When ordered CdBr0.5Cl1.5 [Pm] is calculated with r2SCAN + spin-orbit coupling, the band gap Eg including spin-orbit coupling (r2SCAN) is 3.66 eV.
We ran r2SCAN + spin-orbit coupling on Ca3Mg5Si8O24 [P1] and found that its band gap Eg including spin-orbit coupling (r2SCAN) is 5.72 eV.
When C16H18O2 [C2/c] is calculated with r2SCAN + spin-orbit coupling, the band gap Eg including spin-orbit coupling (r2SCAN) is 3.74 eV.
When Ga2BiP [I-42d] is calculated with r2SCAN + spin-orbit coupling, the band gap Eg including spin-orbit coupling (r2SCAN) is 0.00 eV.
When BiInAl2S6 [C2/c] is calculated with r2SCAN + spin-orbit coupling, the band gap Eg including spin-orbit coupling (r2SCAN) is 1.68 eV.
When NaTl2PaTe4 [P2/m] is calculated with r2SCAN + spin-orbit coupling, the band gap Eg including spin-orbit coupling (r2SCAN) is 0.23 eV.
When BiAsS3 [Pnma] is calculated with r2SCAN + spin-orbit coupling, the band gap Eg including spin-orbit coupling (r2SCAN) is 0.92 eV.
When C24H30N4O6P2 [P-1] is calculated with r2SCAN + spin-orbit coupling, the band gap Eg including spin-orbit coupling (r2SCAN) is 3.21 eV.
We ran r2SCAN + spin-orbit coupling on LiCuGa2Se4 [I-42m] and found that its band gap Eg including spin-orbit coupling (r2SCAN) is 0.83 eV.
We ran r2SCAN + spin-orbit coupling on LiAgGeO3 [Pnma] and found that its band gap Eg including spin-orbit coupling (r2SCAN) is 1.54 eV.
We ran r2SCAN + spin-orbit coupling on CsZn4(BO3)(PO4)2 [P21/m] and found that its band gap Eg including spin-orbit coupling (r2SCAN) is 4.16 eV.
We ran r2SCAN + spin-orbit coupling on Li2CuH3 [C2/c] and found that its band gap Eg including spin-orbit coupling (r2SCAN) is 2.02 eV.